Computed values

GeBi2Se2Te2 in R-3m, no. 166, at a pressure of 2 GPa | MS-B86bl | cell volume per atom 27 A^3/atom
Rh4P4Se3S in R3, no. 146 | PBEsol | formation energy -0.7 eV atom⁻¹
La2ScAlO6 in I4/m, no. 87 | MACE-MPA-0+D3(BJ) (machine-learned potential) | formation energy -3.7 eV atom⁻¹
CH4 in I-43m, no. 217 | r2SCAN+D3(BJ) (remark: doubtful) | hole effective mass mh* harmonically averaged over directions 2.064 mₑ
Zr3TaAl2C2 in P-3m1, no. 164 | vdW-DF2 | density of states within about 0.4 eV of the Fermi energy 0.426 states/eV per atom
Ag10Te4SeS in C2, no. 5, at a pressure of 3 GPa | PET-OMAD-S (machine-learned potential) | cell volume per atom 23 A^3/atom
Mn2CAs2O2 in C2/m, no. 12 | r2SCAN+rVV10 | density of states within about 0.4 eV of the Fermi energy 0.234 states/eV per atom | largest atomic spin magnetic moment 4.287 Bohr magnetons
FeCoNi3 in Imm2 | PBEsol | density of states within about 0.2 eV of the Fermi energy 0.839 states/eV per atom | electron spin polarization in an energy window around EF -61.16 % | largest atomic spin magnetic moment 2.616 Bohr magnetons
YAlCl6 in C2, -1% biaxial strain in the (001) plane | r2SCAN+D3(BJ) (remark: doubtful) | hole effective mass mh* harmonically averaged over directions 1.825 mₑ
Ir2Co2PtAl5 in C2/m, no. 12 | PBEsol+DMFT | largest lasting magnetic moment of any d shell in the paramagnetic regime 0.237 Bohr magnetons | maximum instantaneous local moment of a d shell 1.360 Bohr magnetons | quasiparticle mass enhancement 1.326
Ge2SiN4 in I-42d, -2% uniaxial strain along [001] | r2SCAN | theoretical smallest valence-to-conduction band gap at the same k-point 3.204 eV
RuFe2Al3 in P4/mmm, no. 123 | SevenNet-l3i5 (machine-learned potential) | lowest optical phonon frequency at Γ (imaginary shown as negative) 120.5 cm^-1
CsAuHgTe2 in Cmme, no. 67 | MGGAC | hole effective mass mh* harmonically averaged over directions 0.578 mₑ
C22H32S4 in P-1, no. 2 | r2SCAN+D3(BJ)-ATM | formation energy -0.1 eV atom⁻¹
HfZn3Ga3 in R-3m | PBEsol | lowest optical phonon frequency at Γ (imaginary shown as negative) 55.30 cm^-1
MgGeAl2In2O8 in Cm, no. 8 | BLYP | theoretical smallest valence-to-conduction band gap at the same k-point 2.689 eV